Calculated properties

* orthorhombic Si₂GeSn [Fmm2], -1% uniaxial deformation along [010]: r²SCAN volume 25.3 Å³ per atom
* bct Sn [I4/mmm]: RPBE N(E) within ~0.4 eV of EF 0.539 states/eV per atom
* CsCl-type PdCa [Pm3̄m]: r²SCAN electron-phonon interaction constant lambda 0.137, mean free path le of conduction electrons at room temperature 24.32 nm
* full-Heusler TiPd₂Sn: GGA-PBEsol (remark: without LO-TO splitting) highest Γ-point phonon frequency 180 1/cm
* α-Ti [P63/mmc]: GGA-PBEsol bulk modulus B0 119 GPa; vs measured: bulk modulus 105.1 GPa (isothermal)
* cubic Li₄H₃I [Pm3̄m]: GGA-PBEsol E_form -0.34 eV/atom
* trigonal CoCuAl₃ [P3m1]: GGA-PBEsol E_form -0.41 eV/atom
* gamma-ZrH [P42/mmc], +1.5% shear strain between [001] and [100]: r²SCAN N(E) within ~0.2 eV of EF 0.440 states/eV per atom, average Fermi velocity 3.441 10⁵ m/s, orientationally averaged unscreened plasma frequency 3.907 eV, product of resistivity and electron mean free path, averaged over directions 14.13 10⁻¹⁶ Ω m², energy relative to the unstrained structure 0.578 meV per atom, τ 0.962 GPa